formula; case; theory; remark; average ICOHP of the H-N bonds for added H coordinated to 1 N [eV]; mean H-N bond order (ICOBI) for added H bonded to 1 N
initially bare AlN(10-10), after adsorbing 3.2 HF per nm²; 0.93 nm² cell; r²SCAN+rVV10; from a provisional projection; -8.61; 0.84